Calculations on PtSnSe3 (C2/m) (+5.4% shear strain between [100] and [010]) with rev-vdW-DF2 yield an average electron effective mass of 0.24 m_e. With rVV10, we obtain for C3H5AuClN (P21/m) (at 2 GPa) an average electron effective mass of 1.94 m_e. With GLLB-SC, we obtain for monoclinic RbAlP (C2/m, no. 12) (+1.6% uniaxial strain along [010], other dimensions held) an average electron effective mass of 0.53 m_e. Calculations on triclinic V2O5 (P-1, no. 2) with HSE06+D3 (remark: doubtful) yield an average electron effective mass of 1.81 m_e. With WC, we obtain for tetragonal ScNbO4 (I41/amd, no. 141) an average electron effective mass of 0.98 m_e. Calculations on tetragonal Cu2Sb2O2SSe (P4mm, no. 99) with r²SCAN+D4 yield an average electron effective mass of 0.24 m_e. With HSEsol, we obtain for trigonal Al6Te2Se3S (P3m1, no. 156) (+2% biaxial strain in the (0001) plane, other dimensions held) an average electron effective mass of 0.44 m_e. With DFT (PBEsol), we obtain for zircon GdVO4 (+0.5% uniaxial strain along [110]) an average electron effective mass of 1.03 m_e.